Calculated properties

| Crystal | Space group | System | Functional | Remark | Result |
|---|---|---|---|---|---|
| elementary step Co(CO)3(NO)* → Co(CO)3* + NO* over the Co/Si termination of CoSi(100) after deposition of 20.5 Co atoms per nm² | - | 1.17 nm² cell | rev-vdW-DF2 | this method missed its lab check on clean surfaces' barriers; an adsorbed state may be short-lived; it may split as it lands | ETS − EIS, with the adsorbed reactant as initial state 0.21 eV |
| amorphous 2:3:1 indium-gallium-zinc oxide | - | O atom (bonded to 1 In, 2 Ga and 1 Zn; 3.59 Å from the defect) at an O vacancy (charge 0; the missing O was bonded to 1 In, 1 Ga and 1 Zn; nearest metals In at 1.8 Å, Ga at 2.0 Å, Zn at 2.2 Å, In at 3.3 Å and In at 3.5 Å) | HSE06 on r²SCAN geometries | such values missed their lab check; a learned potential made the glass; includes a lasting rearrangement of the glass | ¹⁷O quadrupole coupling C_Q (eQV_zz/h) -3.24 MHz |
| the reaction SiH3Cl* → SiH3* + Cl* on Si-terminated CoSi2(111) precovered with 0.7 iPr-dad per nm² | - | 1.49 nm² cell, iPr-dad: 1,4-diisopropyl-1,4-diazabutadiene | harmonic transition-state theory on optB88-vdW//rev-vdW-DF2 | the same calculation in rev-vdW-DF2 missed its lab check on clean surfaces' barriers | log10 of the forward rate constant in s⁻¹ at 200 °C 2.2; log10 of the forward rate constant in s⁻¹ at 300 °C 3.8; log10 of the forward rate constant in s⁻¹ at 400 °C 5.0; 300 °C reverse rate constant per site at unit coverages, log10(k/s⁻¹) -1.8; log10(reaction probability per collision from the gas) at 300 °C, site blocking by the layer ignored -7.2 |
| BaF2 (barium fluoride) | #225 | fluorite-type structure, in tension along [110], other stresses relaxed | PBEsol | - | true tensile stress σ at ε = 1% 0.69 GPa; true tensile stress σ at ε = 2.5% 1.67 GPa; true tensile stress σ at ε = 5% 3.24 GPa; true tensile stress σ at ε = 7.5% 4.64 GPa; true tensile stress σ at ε = 10% 5.84 GPa; true tensile stress σ at ε = 12.5% 6.85 GPa |
| gaseous SiMe2(SiMe3) | - | name: dimethyl(trimethylsilyl)silicon | G0W0@ωB97X-D3(BJ)//ωB97X-D3(BJ) | not checked against measurements | binding energy of occupied level 13, counted from the highest, with levels of like energy grouped 22.0 eV; binding energy of occupied level 14, counted from the highest, with levels of like energy grouped 22.6 eV; binding energy of occupied level 15, counted from the highest, with levels of like energy grouped 22.9 eV |
| layered perovskite Sr4Ti3O10 (Ruddlesden-Popper) with 2 La and 2 Na in place of Sr for every 2 formula units | - | lowest arrangement found, stress-free, space group Pc, the ideal Ruddlesden-Popper cell's axes a ≤ b, single domain at 0 K and fixed strain | LDA | the same calculation in r2SCAN+rVV10 missed its lab check; the Ruddlesden-Popper cell can't hold tilts that may lower it; the cell is polar, so this may be a frozen ferroelectric's response; its symmetry isn't settled | Tr(ε_static)/3 66.8; static relative permittivity along the a axis 89.9; b-axis static dielectric constant 89.9; c-axis static dielectric constant 20.6 |
| reaction Ni(iPr-dad)2* → Ni(iPr-dad)* + iPr-dad* on Al/Ni-terminated NiAl(110) precovered with 4.9 C2H5 per nm² | - | 1.64 nm² cell, iPr-dad: 1,4-diisopropyl-1,4-diazabutadiene | harmonic transition-state theory on optB88-vdW//rev-vdW-DF2 | the same calculation in rev-vdW-DF2 missed its lab check on clean surfaces' barriers; a lower path may have been missed; may be too fast, as any rise to the separated fragments isn't counted | log10 of the forward rate constant in s⁻¹ at 200 °C -11.2; log10 of the forward rate constant in s⁻¹ at 300 °C -6.8; log10 of the forward rate constant in s⁻¹ at 400 °C -3.8; log10(reaction probability per collision from the gas) at 300 °C, site blocking by the layer ignored -16.7 |
| free-standing single-layer hexagonal BN | - | one impact of a neutral 25 eV Ar atom, incident along the normal, on a line that passes 0.71 Å from B at the top and 0.73 Å from N at the top, slab at 0 K, at the moment of the greatest force on the projectile | RPBE on r²SCAN geometries | not checked against measurements; one trajectory, not a mean | potential energy U, with U = 0 for the slab at rest and the projectile infinitely far away 12.22 eV |
| amorphous In-Zn-O with In:Zn = 5:1 | - | O atom (bonded to 4 In; 3.72 Å from the defect) at an O vacancy holding one H (charge +1; as H on metal; the missing O was bonded to 4 In; nearest metals In at 2.0 Å, In at 2.3 Å, In at 2.5 Å, In at 2.9 Å and Zn at 3.4 Å) | r2SCAN | such values missed their lab check; a learned potential made the glass; the sign means little, as η is near 1 | ¹⁷O quadrupole coupling C_Q (eQV_zz/h) -2.76 MHz; quadrupolar asymmetry parameter ηQ 0.92 |
| rutile TiO2 with 1 Ce for Ti in 16 formula units | - | stress-free, space group Cm | HSE06 on r²SCAN+rVV10 geometries | not checked against measurements; the rutile cell can't hold a distortion that may lower it | calculated E_gap 3.50 eV |
| amorphous Ga-Zn-O with Ga:Zn = 1:1 | - | Zn atom (bonded to 4 O; 3.85 Å from the defect) at an O vacancy holding two H (charge +2; as one H on metal and a hydroxyl; the missing O was bonded to 2 Ga and 1 Zn; nearest metals Ga at 1.8 Å, Zn at 2.2 Å, Ga at 2.9 Å, Zn at 3.1 Å and Ga at 3.2 Å) | r2SCAN | not checked against measurements; a learned potential made the glass; without the cell's charged background, about 0.2 eV higher per unit of positive charge; with the core hole its sign may differ | initial-state Zn 1s core-level binding energy shift relative to the Zn average in the defect-free film 0.39 eV; defect-induced initial-state shift in the Zn 1s binding energy of the same atom 0.57 eV |
| amorphous phase of As2Se3 | - | reaction As-Se + HCl → As-Cl + H-Se of one molecule with one As-Se bond, at one 2.43 Å bond picked for a low transition state and for a low product, with the attacked As bonded to 3 Se, and the leaving Se to 2 As at an angle of 88° to the bond | r²SCAN on r²SCAN+rVV10 geometries | the same calculation in r2SCAN+rVV10 missed its lab check on reaction energies; a learned potential made the glass | net reaction energy E_rxn (reference: molecule in vacuum and empty glass matrix, negative values favorable) 0.03 eV |